First-principles data

At the r2SCAN-L level, NaBi2TaO6 (space group R3) (R3 order with 29% unlike pairs) (remark: doubtful: it includes the strain energy of another functional's geometry) shows an energy difference ΔE with respect to the R3 arrangement having 100% dissimilar-atom pairs of 37.78 meV/atom.
According to PET-OMat-S (machine-learned potential), MnCr2GeS6 (space group #146) (ordering with R3 symmetry, 75% of pairs unlike) has an energy difference ΔE with respect to the R3 arrangement having 100% dissimilar-atom pairs of -1.272 meV/atom.
According to PET-OMat-S (machine-learned potential), ScTi2VO6 (space group #146) (ordering with R3 symmetry, 62% of pairs unlike) has an energy difference ΔE with respect to the R3 arrangement having 100% dissimilar-atom pairs of -1.831 meV/atom.
At the GGA-PBEsol level, ZnAl2SnO6 (space group #146) (ordering with R3 symmetry, 46% of pairs unlike) shows an energy difference ΔE with respect to the R3 arrangement having 100% dissimilar-atom pairs of -20.13 meV/atom.
According to PBE0, LiNaPb2Cl6 (space group #146) (ordering with R3 symmetry, 12% of pairs unlike) (remark: doubtful: it includes the strain energy of another functional's geometry) has an energy difference ΔE with respect to the R3 arrangement having 100% dissimilar-atom pairs of 28.85 meV/atom.
According to GGA-PBEsol, KScIn2Br6 (space group R3) (R3 order with 70% unlike pairs) (remark: doubtful: a label or description may not fit the structure that was computed) has an energy difference ΔE with respect to the R3 arrangement having 100% dissimilar-atom pairs of 0.597 meV/atom.
According to r2SCAN meta-GGA, CdCr2VO6 (space group #146) (ordering with R3 symmetry, 12% of pairs unlike) (remark: doubtful: the run may have ended in a false, metastable or unconverged electronic or spin state) has an energy difference ΔE with respect to the R3 arrangement having 100% dissimilar-atom pairs of 4.963 meV/atom.
At the AM05 level, KScBi2O6 (space group #146) (ordering with R3 symmetry, 25% of pairs unlike) (remark: doubtful: it includes the strain energy of another functional's geometry) shows an energy difference ΔE with respect to the R3 arrangement having 100% dissimilar-atom pairs of -24.01 meV/atom.
According to WC, Mg2ScWO6 (space group #146) (ordering with R3 symmetry, 25% of pairs unlike) (remark: doubtful: it includes the strain energy of another functional's geometry) has an energy difference ΔE with respect to the R3 arrangement having 100% dissimilar-atom pairs of -3.497 meV/atom.
According to r2SCAN meta-GGA, Na2ScInCl6 (space group #146) (ordering with R3 symmetry, 50% of pairs unlike) (remark: doubtful: it includes the strain energy of another functional's geometry) has an energy difference ΔE with respect to the R3 arrangement having 100% dissimilar-atom pairs of -13.22 meV/atom.
According to GGA-PBEsol, LiSc2BiO6 (space group #146) (ordering with R3 symmetry, 75% of pairs unlike) has an energy difference ΔE with respect to the R3 arrangement having 100% dissimilar-atom pairs of -18.03 meV/atom.
At the GAM level, SnZnGe2O6 (space group #146) (ordering with R3 symmetry, 29% of pairs unlike) (remark: doubtful: it includes the strain energy of another functional's geometry) shows an energy difference ΔE with respect to the R3 arrangement having 100% dissimilar-atom pairs of -64.36 meV/atom.
According to r2SCAN meta-GGA, PdCo2RhO6 (space group R3) (R3 order with 25% unlike pairs) (remark: doubtful: it includes the strain energy of another functional's geometry) has an energy difference ΔE with respect to the R3 arrangement having 100% dissimilar-atom pairs of -4.712 meV/atom.
According to HSE06 hybrid DFT, Mg2AgO6I (space group #146) (ordering with R3 symmetry, 88% of pairs unlike) (remark: doubtful: it includes the strain energy of another functional's geometry) has an energy difference ΔE with respect to the R3 arrangement having 100% dissimilar-atom pairs of 15.82 meV/atom.
At the RPA@r2SCAN level, Mg2YAsO6 (space group #146) (ordering with R3 symmetry, 46% of pairs unlike) shows an energy difference ΔE with respect to the R3 arrangement having 100% dissimilar-atom pairs of -20.83 meV/atom.